crystal, system, method, remark, result
amorphous Al2O3 film surface with an areal OH density of 7.2/nm², "reaction MoCp2H2 → MoH(C5H5)2* + H* (MoCp2H2 = bis(cyclopentadienyl)dihydridomolybdenum), A = 1.11 nm² per cell", HSE06-D3(BJ)//r2SCAN+rVV10, not checked against measurements; one patch of a glass that a learned potential made; the slab has a lower form, reaction energy from the separated reactants to the adsorbed products 0.79 eV
amorphous Ta2O5 film surface with an areal OH density of 4.7/nm², "reaction Ru(acac)2(CO)2 → Ru(acac)(CO)2* + acac* (Ru(acac)2(CO)2 = bis(acetylacetonato)dicarbonylruthenium), A = 1.27 nm² per cell", HSE06-D3(BJ)//r2SCAN+rVV10, not checked against measurements; one patch of a glass that a learned potential made; the slab has a lower form, "reaction energy from the separated reactants to the adsorbed products, with the surface annealed -0.52 eV"
β-Si3N4(0001) with 6.0 × 10¹⁴ cm⁻² OH and 6.0 × 10¹⁴ cm⁻² NH, "reaction O-H* + MoCp2H2 → O-MoH2(C5H5)* + CpH (MoCp2H2 = bis(cyclopentadienyl)dihydridomolybdenum), A = 1.50 nm² per cell", rev-vdW-DF2//r2SCAN+rVV10, not checked against measurements; the slab has a lower form, reaction energy from the separated reactants to the adsorbed products 0.04 eV; reaction energy from the separated reactants to the separated products 1.11 eV; energy cost of desorbing the volatile by-product 1.07 eV
the reaction CH2CN* → CHCN* + H* on Mo(110), -, optB88-vdW//rev-vdW-DF2, not checked against measurements, reaction energy with each species adsorbed separately -0.18 eV
"conversion of the ring substituent C(C)(CH2) to C(C)(CH) in adsorbed cyclo[C(C(C)(CH2))CHCHCCHCH] by O*, with formation of OH*, on Ru(10-11)", -, rev-vdW-DF2, not checked against measurements, reaction energy with each species adsorbed separately 0.57 eV
bare GaN(10-10), "etch step *NH2 + *NH → *N + NH3(g) (NH3 forming from NH2 and a neighbouring NH; once the site has reacted with 3 HF), 0.99 nm² cell", HSE06-D3(BJ)//r2SCAN+rVV10, not checked against measurements; may include halogens' moves to other cations; other bonds change too; the initial surface may have a lower form, "reaction energy (to the separated products, at the best site found) 2.69 eV"
SiO2(101) surface (α-cristobalite) bearing 4.9 OH/nm² as single silanols, "reaction O-Zr(NMe2)3* + NH3 → O-Zr(NH2)(NMe2)2* + HNMe2 (co-reactant's ligand exchange; following O-H* + Zr(NMe2)4 → O-Zr(NMe2)3* + HNMe2; the grafted Zr is bonded to one O and one OH of the surface), A = 1.63 nm² per surface cell", ωB97M-V//r2SCAN+rVV10 with a CCSD(T) cluster correction, not checked against measurements; other bonds change too, "reaction energy from separated reactants to separated products -0.96 eV; pre-desorption reaction energy, from separated reactants to adsorbed products -2.01 eV; energy needed to release the adsorbed product into the gas phase 1.05 eV"
the reaction SiH2I2* → SiH2I* + I* on Si-terminated tetragonal MoSi2(112) precovered with 16.9 Si per nm², 1.24 nm² cell, optB88-vdW//rev-vdW-DF2, not checked against measurements; the surface itself rearranges; the layer rearranges into a lower form than its reference; the layer has a lower arrangement that the search missed, reaction energy with each species adsorbed separately -1.41 eV
"cleavage of adsorbed NH2N into adsorbed NH2 and one N adatom on the (N,Ti)-terminated (100) face of TiN", -, rev-vdW-DF2, not checked against measurements, reaction energy with each species adsorbed separately -0.37 eV
amorphous HfO2 film surface with an areal OH density of 6.7/nm², "reaction O-H* + Hf(NEtMe)4 → O-Hf(NEtMe)3* + HNEtMe (Hf(NEtMe)4 = tetrakis(ethylmethylamido)hafnium) at a full inhibitor layer of bis(dimethylamino)dimethylsilane (bound by SiMe2(NMe2)2 + H* → SiC4H12N* + C2H7N; 1.7 per nm²), A = 1.19 nm² per cell", rev-vdW-DF2//r2SCAN+rVV10, "not checked against measurements; a surface atom is drawn up, over an unknown barrier; one patch of a glass that a learned potential made", reaction energy from the separated reactants to the adsorbed products 0.01 eV; reaction energy from the separated reactants to the separated products 0.27 eV
surface reaction Al(N(CH3)2)2Br(ads) → Al(N(CH3)2)2(ads) + Br(ads) on Al3Sc(111) with mixed Al/Sc termination, -, rev-vdW-DF2, this method puts whole depositions too far uphill, reaction energy with each species adsorbed separately -0.04 eV
"AlN(0001), with NH2 on three in four of the top Al atoms and NH3 on the rest, carrying the product of N-H* + RuO4 → N-RuO3(OH)*", "reaction RuO3(OH)* + H2 → (RuO3(OH)·H2)* (with its H-H bond parted), A = 1.00 nm² per cell", optB88-vdW//r2SCAN+rVV10, not checked against measurements; a structure isn't fully relaxed; the polar slab has an unscreened field; the reference surface relaxed to a lower form; the surface rearranged as it relaxed, "reaction energy from the separated reactants to the adsorbed products, with the surface annealed -2.01 eV"
the reaction CH3CH2CH2C* → CH3CH2CHC* + H* on Al-terminated θ-CuAl2(001), -, RPBE//rev-vdW-DF2, not checked against measurements, reaction energy with each species adsorbed separately 0.67 eV
"loss of one Si atom from adsorbed SiCH3 to the Ni(111) surface, leaving CH3* and Si*", -, r2SCAN+rVV10//rev-vdW-DF2, not checked against measurements, reaction energy with each species adsorbed separately 0.60 eV
the reaction C2H5* → CH3* + CH2* on Si-terminated MnP-type RhSi(011) (axes b < a < c), -, rev-vdW-DF2, not checked against measurements, reaction energy with each species adsorbed separately 0.30 eV
"detachment of acac from BH2 in BH2OC(CH3)(CHC(CH3)(O))* on Co(0001), with both fragments remaining adsorbed", acac: acetylacetonate, RPBE//rev-vdW-DF2, not checked against measurements, reaction energy with each species adsorbed separately 0.19 eV
the reaction Rh(C2H4)(acac)* → Rh(acac)* + C2H4* on Rh(211), acac: acetylacetonate, optB88-vdW//rev-vdW-DF2, this method puts whole depositions too far uphill, reaction energy with each species adsorbed separately -0.36 eV
N–Si bond scission of SiN* to N* + Si* over the Al/Ir termination of IrAl(110), -, r2SCAN+rVV10//rev-vdW-DF2, not checked against measurements, reaction energy with each species adsorbed separately 0.09 eV
the reaction COH* → OH* + C* on Si-terminated CoSi2(111), -, RPBE//rev-vdW-DF2, not checked against measurements; the surface itself rearranges, reaction energy with each species adsorbed separately 0.08 eV
"C54-TiSi2(111), Si-terminated: cyclo[CH2CH2CH2CH2CHCH]* → cyclo[CH2CH2CH2CHCHCH]* + H*", -, r2SCAN+rVV10//rev-vdW-DF2, not checked against measurements, reaction energy with each species adsorbed separately 0.45 eV
decomposition of chemisorbed or physisorbed CH3CH(CH2)NCH to surface-bound CH3CH(CH)NCH and H on Al/Co-terminated CoAl(110), -, r2SCAN+rVV10//rev-vdW-DF2, not checked against measurements; the slab's lower magnetic state isn't used, reaction energy with each species adsorbed separately 0.10 eV
hydroxylated (0001) slab of hexagonal La2O3 bearing 10.0 OH per square nanometer of surface, "reaction O-H* + O-Hf(C5H5)(NMe2)2* → (O)2Hf(C5H5)(NMe2)* + HNMe2 (later ligand exchange; following O-H* + HfCp(NMe2)3 → O-Hf(C5H5)(NMe2)2* + HNMe2; the grafted Hf is bonded to one O and one OH of the surface), A = 1.20 nm² per surface cell", HSE06-D3(BJ)//r2SCAN+rVV10, not checked against measurements, "reaction energy to the separated products 0.50 eV; reaction energy to separated products at the most favorable site found 0.44 eV; reaction energy to the adsorbed products, before desorption -0.11 eV; energy needed to release the adsorbed product into the gas phase 0.61 eV"
the reaction AlF* + H* → Al* + HF* on Al-terminated Al3Ta(110), -, rev-vdW-DF2, this method puts whole depositions too far uphill, reaction energy with each species adsorbed separately 1.10 eV
SiH3F* → SiH3* + F* on the Si-terminated Mo3Si(110) surface, -, rev-vdW-DF2, not checked against measurements, reaction energy with each species adsorbed separately 0.29 eV